Simulation summary

We ran r2SCAN+rVV10 on the band of the Si-Ge stretch of GeH2 bonded to C and Si (mixed with the motion of the slab's own bonds; rock of GeH2 bonded to C and Si; one mode per cell) at the reacting site after the step GeH3CH3(g) → GeH2CH3* + H* (at the two atoms of one dimer (bare Si and bare Si)) on clean, 2×1-reconstructed (001) face of silicon (2.4 nm² surface cell) (remark: the product may have lower forms) and found that its mean length of the stretching bonds is 2.382 Å and its Cartesian force constant between the bond's two atoms (along the bond) is 8.3 eV/Å².

We ran r2SCAN+rVV10 on the band of the antisymmetric C-H stretch of CH3 bonded to C (2 modes per cell) at the reacting site after the step O-H* + (O)2Hf(NEtMe)2* → (O)3Hf(NEtMe)* + HNEtMe (earlier: Hf(NEtMe)4 binds at O-H and loses NEtMe as HNEtMe, then the grafted group loses NEtMe as HNEtMe to another O-H) on a-SiO2 (4.1 OH/nm²) (1.5 nm² surface cell) (remark: one small patch, and a learned potential made the glass; the product may have lower forms) and found that its mean length of the stretching bonds is 1.092 Å and its Cartesian force constant between the bond's two atoms (along the bond) is 30.0 eV/Å².

When the band of the symmetric C-H stretch of CH3 bonded to Si (2 modes per cell) at the reacting site before the step O-H* + O-SiMe2(NMe2)* → (O)2SiMe2* + HNMe2 (earlier: SiMe2(NMe2)2 binds at O-H and loses NMe2 as HNMe2) on a-InGaZnO4 (6.9 OH/nm²) (1.2 nm² surface cell) is calculated with rev-vdW-DF2 (remark: one small patch, and a learned potential made the glass), the mean length of the stretching bonds is 1.104 Å.

When the band of the O-H stretch of hydrogen-bonded OH bonded to Ga and Hf (one mode per cell) at the reacting site after the step O-H* + GaEt3 → O-GaEt2* + C2H6 on hydroxylated m-HfO2(-111) with 2.3 terminal and 2.3 bridging OH groups per nm² (1.3 nm² surface cell) is calculated with rev-vdW-DF2 (remark: the product may have lower forms), the mean length of the stretching bonds is 0.977 Å.

When the band of the antisymmetric C-H stretch of CH2 bonded to C and Ir (one mode per cell) at the reacting site before the step ZnEt* → Zn* + Et* (earlier: ZnEt2 dissociates at its bond to Et) on clean Ir(111) (1.0 nm² surface cell) is calculated with r2SCAN+rVV10, the mean length of the stretching bonds is 1.095 Å.

When the band of the Hf-O stretch of O bonded to Hf and two Zr (mixed with the skeletal bend at Zr bonded to seven O; one mode per cell) at the reacting site after the step HfCl4 → HfCl3* + Cl* on bare monoclinic ZrO2(-111) (1.3 nm² cell) is calculated with r2SCAN+rVV10 (remark: the product may have lower forms), the mean length of the stretching bonds is 1.970 Å, the Cartesian force constant between the bond's two atoms (along the bond) is 14.1 eV/Å² and the share of the named motion in the band is 41 %.

When the band of the antisymmetric Si-N stretch of N bonded to Hf and two Si (one mode per cell) at the reacting site before the step N-HfCl(NH2)2* + NH3 → N-Hf(NH2)3* + HCl (earlier: HfCl4 binds at N-H and loses Cl as HCl, then NH3 replaces the grafted group's Cl with NH2, releasing HCl (twice)) on β-phase Si3N4 (0001) surface with areal densities of 6.0 NH2/nm² and 6.0 NH/nm² (1.5 nm² surface cell) is calculated with rev-vdW-DF2, the mean length of the stretching bonds is 1.699 Å.

We ran DFT (PBEsol) on the band of the Al-O stretch of O bonded to two Al and Hf (mixed with the bend of CH bonded to two C; one mode per cell) at the reacting site after the step O-H* + Hf(MeCp)2Me(OMe) → O-Hf(MeCp)2(OMe)* + CH4 on hydroxylated α-Al2O3(0001) (15.3 bridging OH/nm²) (1.4 nm² surface cell) (remark: the product may have lower forms) and found that its mean length of the stretching bonds is 1.821 Å.

We ran r2SCAN+rVV10 on the band of the antisymmetric Mo-O stretch of O bonded to Mo and Rh (one mode per cell) at the reacting site before the step MoO2Cl* → MoO2* + Cl* (earlier: MoO2Cl2 dissociates at its bond to Cl) on clean Rh(111) (1.0 nm² surface cell) and found that its mean length of the stretching bonds is 1.761 Å and its Cartesian force constant between the bond's two atoms (along the bond) is 31.4 eV/Å².

We ran rev-vdW-DF2 on the band of the C-O stretch of CO bonded to W (the lower in wavenumber of 2 such; 2 modes per cell) at the reacting site before the step W(CO)5* → W(CO)4* + CO* (earlier: W(CO)6 dissociates at its bond to CO) on bare Ru(0001) (1.0 nm² cell) and found that its mean length of the stretching bonds is 1.154 Å.

When the band of the symmetric Mo-N stretch of NH bonded to two Mo and N (mixed with the skeletal bend at NH bonded to two Mo and N; one mode per cell) at the reacting site after the step N2H4 → NHNH2* + H* (N2H4 dissociates at a bond to H) on clean Mo(110) (1.1 nm² surface cell) is calculated with DFT (PBEsol) (remark: the product may have lower forms), the mean length of the stretching bonds is 2.140 Å.

When the band of the Mo-Cl stretch of Cl bonded to Mo (mixed with the antisymmetric Ti-N stretch of N bonded to Mo and three Ti; one mode per cell) at the reacting site after the step N-H* + MoO2Cl2 → N-MoO2Cl* + HCl on TiN(111), with a full layer of NH in the places of the next N (0.9 nm² cell) is calculated with rev-vdW-DF2 (remark: an idealized termination; the product may have lower forms), the mean length of the stretching bonds is 2.318 Å.